Compound; Space group; System; expt.; Method; Result
MoPt4; #87; -; -; WC; N(E) within ~0.2 eV of EF 0.930 states/eV per atom
ordered Sn2.5Si1.5C; #44; -; -; optB88-vdW; N(E) within ~0.2 eV of EF 0.195 states/eV per atom
D022 VPt3; I4/mmm; +0.75% biaxial strain in the (100) plane; unstrained VPt3 (phase not stated): ordered moment = 1 μB (for V, 1.7 K, atomically ordered); PBEsol; "N(E) within ~0.2 eV of EF 0.929 states/eV per atom; average Fermi velocity 3.121 10⁵ m/s; spin polarisation of the electronic states near the Fermi level 27.56 %; maximum local spin moment 0.546 Bohr magnetons; strain energy Es 1.512 meV/atom; avg. in-plane stress (+ = tension) 2.490 GPa"
ScAu4Sn; F-43m; -; -; LDA (VWN); N(E) within ~0.2 eV of EF 0.488 states/eV per atom
WPd6Ga; P4/mmm; -2% biaxial strain in the (100) plane; -; TM; N(E) within ~0.2 eV of EF 0.692 states/eV per atom
B2 CoGa; Pm-3m; -; -; HISS; "N(E) within ~0.2 eV of EF 0.241 states/eV per atom; average Fermi velocity 3.768 10⁵ m/s"
Co4IrNiTi2; #123; in the Ti2Co4IrPt lattice; -; r2SCAN-L; "N(E) within ~0.2 eV of EF 0.977 states/eV per atom; spin polarisation of the electronic states near the Fermi level -75.59 %; maximum local spin moment 1.246 Bohr magnetons"
CV2Zr; #63; -2.4% (010) biaxial strain; -; PBEsol; "N(E) within ~0.2 eV of EF 0.746 states/eV per atom; strain energy Es 19.20 meV/atom; avg. in-plane stress (+ = tension) -10.27 GPa"
O2Pb; #141; -; -; PBEsol; "N(E) within ~0.2 eV of EF 0.536 states/eV per atom; energy relative to the rutile phase 63.30 meV/atom"
CdS4Sn3; #221; -; -; LDA; "N(E) within ~0.2 eV of EF 0.165 states/eV per atom; polycrystalline shear modulus in the Voigt-Reuss-Hill approximation 32.52 GPa; Young's modulus E in the Hill approximation 84.23 GPa; C11 156.7 GPa; C12 24.33 GPa; C44 19.34 GPa"
Cu2GeSb2Sr; #164; -; -; r2SCAN+SOC; N(E) within ~0.2 eV of EF 0.103 states/eV per atom
Cu3Pt5; #123; -; -; PBEsol; "N(E) within ~0.2 eV of EF 1.181 states/eV per atom; polycrystalline shear modulus in the Voigt-Reuss-Hill approximation 73.09 GPa; Young's modulus E in the Hill approximation 199.2 GPa; C11 386.9 GPa; C12 157.9 GPa; C13 207.4 GPa"